First-principles data

## RbK2PtO4 (I-4m2)
GGA-PBEsol results
energy of formation: -1.1 eV/atom

## Ba2CaB2S6 (C2/m)
GGA-PBEsol results
energy of formation: -1.4 eV/atom

## Rb₂TiBrCl₅ (I4mm)
SOGGA results
energy of formation: -1.8 eV/atom

## RbKZn₂P₂ (P3̄m1)
SCAN+rVV10 results
remark: doubtful: it includes the strain energy of another functional's geometry
energy of formation: -0.5 eV/atom

## Mg₅AgIn₄ (P4/mmm)
GGA-PBEsol results
energy of formation: -0.1 eV/atom

## SrAuAg2 (R3m)
MS0 results
remark: doubtful: it includes the strain energy of another functional's geometry
energy of formation: -0.4 eV/atom

## ZrTi2Ru3 (P4/mmm)
GAM results
remark: doubtful: it includes the strain energy of another functional's geometry
energy of formation: -0.6 eV/atom

## Ti₆In₂N (Fm3̄m)
vdW-DF2 results
remark: doubtful: it includes the strain energy of another functional's geometry
energy of formation: -0.4 eV/atom

## Ir₃Rh₃Pt (R3̄)
HSE results
remark: doubtful: it includes the strain energy of another functional's geometry
energy of formation: 0.0 eV/atom

## VWIr2 (Imma)
DFT-LDA results
remark: doubtful: it includes the strain energy of another functional's geometry
energy of formation: -0.3 eV/atom

## HgTeSe₂ (C2/m), 2D sheet, number of layers: 1
rVV10 results
energy of formation: 0.2 eV/atom

## BaAg₂GeSe₄ (I4̄2m)
SevenNet-l3i5 (machine-learned potential) results
energy of formation: -0.7 eV/atom

## Li6SnSi2F18 (P3)
GGA-PBEsol results
energy of formation: -3.0 eV/atom

## ordered K₀.₂₅Li₁.₇₅O (P4̄3m)
GGA-PBEsol results
energy of formation: -1.6 eV/atom

## Rb₂TeBr₄I₂ (I4/m)
HSE results
energy of formation: -1.1 eV/atom

## Sr₂CdO₃ (P3̄m1)
MACE-MPA-0 (machine-learned potential) results
energy of formation: -2.3 eV/atom

## Sc₃Sn₂Si₃ (P6̄2m)
MS2 results
remark: doubtful: it includes the strain energy of another functional's geometry
energy of formation: -0.4 eV/atom

## HfTi₂Ru₄Al (Pmmm)
DFT-LDA results
remark: doubtful: it includes the strain energy of another functional's geometry
energy of formation: -0.7 eV/atom

## Ge₅Se₆ (C2/m)
r²SCAN results
remark: doubtful: it includes the strain energy of another functional's geometry
energy of formation: -0.1 eV/atom

## ordered Hf₀.₇₅Zr₀.₂₅S₂ (R3̄m), 2D sheet, number of layers: 1
rev-vdW-DF2 results
energy of formation: -1.6 eV/atom

## BaAuGa (P2₁3)
GGA-PBEsol results
energy of formation: -0.7 eV/atom

## LaAg₄In₈ (C2/m)
GGA-PBEsol results
energy of formation: -0.2 eV/atom

## Ta₂Pt (I4/mmm)
OFR2 results
remark: doubtful: it includes the strain energy of another functional's geometry
energy of formation: -0.4 eV/atom

## TiRu₂NiAlSi (I4mm)
LAK results
remark: doubtful: it includes the strain energy of another functional's geometry
energy of formation: -0.7 eV/atom

## ZrVO₄F (C2/m)
WC results
remark: doubtful: it includes the strain energy of another functional's geometry
energy of formation: -3.0 eV/atom

## Sc₂GaAlO₆ (R3̄)
MS0 results
energy of formation: -3.1 eV/atom

## KIrS₂ (R3m)
GGA-PBEsol results
energy of formation: -0.8 eV/atom

## Ba₂Mg₄SbAsBi₂ (Cm)
r²SCAN results
energy of formation: -0.9 eV/atom

## K2O6IBr (R3m)
DFT-LDA results
remark: doubtful: it includes the strain energy of another functional's geometry
energy of formation: -1.1 eV/atom

## HgZn₃Se₂Te₂ (R3m)
r2SCAN+rVV10 results
energy of formation: -0.5 eV/atom

## Y₅NiAu₄ (P4/mmm)
DFT-LDA results
remark: doubtful: it includes the strain energy of another functional's geometry
energy of formation: -0.7 eV/atom

## Cu₂TeBr₆ (R3̄), 2D sheet, number of layers: 1
rVV10 results
energy of formation: -0.5 eV/atom